First-principles data

A Ti dopant on a Hg site in HgO in P3$_{2}$21 (1-in-12 replacement) was studied in LDA, where its calculated maximum gap around the Fermi energy equals 1.044 eV and its calculated HOMO-LUMO gap equals 1.044 eV. In experiments on undoped HgO (montroydite, Pnma), the band gap is 1.9 eV.
the cubic GaPu$_{3}$ (311) surface (6.7-Å-thick slab) was studied in r2SCAN (remark: not the ground state), where its surface energy equals 1.26 J m-2.
Within HSE06, Mn substituting for Cu in CoAg2Cu in Pmm2 (25% Mn) (remark: doubtful: the cells may be in different spin or electronic states, so their differences needn't come from the stated change) is found to have a mean density of states in a window of roughly ±0.4 eV centred on E$_{F}$ of 0.268 states/eV per atom, a near-E$_{F}$ spin polarization of -9.59 % and a M$_{tot}$ per cell of 12.62 μB.
the NiNaO$_{2}$ (110) surface in P2$_{1}$/c (11.7-Å-thick slab) was studied in HSE06, where its calculated electronic band gap equals 1.70 eV.
the VTa$_{3}$Hf$_{2}$C$_{6}$ (100) surface in C2/m (9.4-Å-thick slab) was studied in PBEsol, where its mean density of states in a window of roughly ±0.2 eV centred on E$_{F}$ equals 0.429 states/eV per atom.
Pb6Se3STe2 in C2 was studied in PBEsol, where its heat of formation equals -0.46 eV per atom.
Cd substituting for Sc in wolframite-type ScTaO4 in P2/c (1 in 4) was studied in r²SCAN+D3(BJ)-ATM, where its substitution energy equals 8.73 eV.
Within MS0, the Cd$_{4}$MgS$_{3}$Se$_{2}$ (11$\bar{2}$0) surface in R3m (8.3-Å-thick slab) is found to have an electron affinity χ of 3.91 eV.
Within HSE06, NbZrNO$_{3}$ in P2$_{1}$ is found to have a calculated maximum gap around the Fermi energy of 3.768 eV and a calculated HOMO-LUMO gap of 3.768 eV.
Al$_{2}$PtCo in P4/mmm was studied in LDA, where its mean density of states in a window of roughly ±0.4 eV centred on E$_{F}$ equals 0.391 states/eV per atom.
The (001) surface of Ti3Cu2Al4 in C2/m (6.8 Å film) was studied in r2SCAN, where its work function equals 4.30 eV.
NiCO$_{5}$ in P1 was studied in HSE06 (remark: doubtful: it includes the strain energy of another functional's geometry), where its heat of formation equals -0.85 eV per atom.